Calculations on the reaction Zn-O-H* + AlMe3 → Zn-O-AlMe2* + CH4 (next cycle's ligand exchange; following O-H* + ZnMe2 → O-ZnMe* + CH4 and then O-ZnMe* + H2O → O-Zn(OH)* + CH4; the grafted Zn is bonded to one O and one OH of the surface) on α-cristobalite SiO2(101) surface with 4.9 single silanol groups/nm² (lateral cell size 1.63 nm²) with transition-state theory on HSE06-D3(BJ)//r²SCAN+rVV10 with a CCSD(T) cluster correction (remark: r2SCAN+rVV10 missed its lab check on barriers) yield a log10(k/s⁻¹) from the adsorbed state at 100 °C of -3.1, a log10(k/s⁻¹) from the adsorbed state at 200 °C of 0.5, a log10(k/s⁻¹) from the adsorbed state at 300 °C of 2.8 and a log10(k/s⁻¹) from the adsorbed state at 400 °C of 4.5.